Calculated properties

When Cu1 In1 S1 Se1 in R3m, no. 160 is calculated with r2SCAN meta-GGA, the volume is 23 Å3/atom.
When F7 Ge1 In1 in P21, no. 4 is calculated with r2SCAN meta-GGA, the volume is 12 Å3/atom.
When the lanthanum uranium plutonium nitride La2UPuN6 in P21/c, no. 14 is calculated with r2SCAN meta-GGA, the volume is 15 Å3/atom.
We ran r2SCAN meta-GGA on NaLiNb2O4 in P-3m1 and found that its volume is 10 Å3/atom.
We ran r2SCAN+U+rVV10 on the yttrium indium vanadium chloride YInVCl6 in P-31c, no. 163 and found that its volume is 29 Å3/atom.
We ran r2SCAN meta-GGA on Ag7Zn2 in P-62m and found that its volume is 17 Å3/atom.
We ran r2SCAN meta-GGA on Ca2Pt5Au5 intermetallic in Pmmm, no. 47 and found that its volume is 19 Å3/atom.
When Ba2Ca2Bi2O in I4/mmm is calculated with r2SCAN+rVV10, the volume is 31 Å3/atom.